When substitutional bismuth on the magnesium site (Bi(Mg)) in MgZnCl4 [C2/m] (+1.6% biaxial strain in the (100) plane ({0001} of the parent hexagonal lattice), 1 in 6 substituted) is calculated with optB88-vdW, the total magnetic moment per cell is 1 Bohr magnetons and the maximum site-projected spin moment is 0.431 Bohr magnetons.

When a neutral S vacancy in ReSTe [I-4m2] (24-atom cell) is calculated with GGA-PBE (remark: doubtful), the total magnetic moment per cell is 0.308 Bohr magnetons and the maximum site-projected spin moment is 0.250 Bohr magnetons.